NbTaC (space group No. 164) by DFT (LDA) → lowest zone-centre optic mode frequency (negative when imaginary) 63.81 cm⁻¹
ordered Hf0.5Zr0.5S1.5Se0.5 (space group No. 156), uniaxially strained by +2% along [0001], zero transverse strain by MACE-MPA-0+D3(BJ) (machine-learned potential) → lowest zone-centre optic mode frequency (negative when imaginary) 21.08 cm⁻¹
ordered GaTe0.5Se0.5 (space group No. 187), +1.2% (0001) biaxial strain by DFT (LDA) → lowest zone-centre optic mode frequency (negative when imaginary) 17.78 cm⁻¹
TiCu2Pt (space group No. 216) by SevenNet-0 (machine-learned potential) → lowest zone-centre optic mode frequency (negative when imaginary) 82.47 cm⁻¹
CuAl5 (space group R-3c) by EAM (force field) → lowest zone-centre optic mode frequency (negative when imaginary) 76.23 cm⁻¹
ordered Hg0.5Mg0.5Se0.5Te0.5 (space group No. 25), same cell size and shape as HgCdSeTe by DFT-PBE → lowest zone-centre optic mode frequency (negative when imaginary) 29.26 cm⁻¹
RbGe2AsBr2 (space group No. 187) by PET-OMat-S (machine-learned potential) → lowest zone-centre optic mode frequency (negative when imaginary) 39.72 cm⁻¹
Al2CuAg (space group No. 10), +2.4% (001) biaxial strain by EAM (force field) (remark: doubtful: it relaxed to a cell whose proportions differ from the given one's by over 8%) → lowest zone-centre optic mode frequency (negative when imaginary) 86.50 cm⁻¹
cubic CeO2, -1% uniaxial strain parallel to [110] by PET-OMat-S (machine-learned potential) → lowest zone-centre optic mode frequency (negative when imaginary) 260.2 cm⁻¹
Bi, sheet by DFT-PBEsol → lowest zone-centre optic mode frequency (negative when imaginary) 116.2 cm⁻¹
B2 AlRu, -0.75% (111) biaxial strain by DFT-PBEsol → lowest zone-centre optic mode frequency (negative when imaginary) 317.8 cm⁻¹
half-Heusler SnNiZr, +1% (001) biaxial strain by DFT-PBEsol → lowest zone-centre optic mode frequency (negative when imaginary) 190.1 cm⁻¹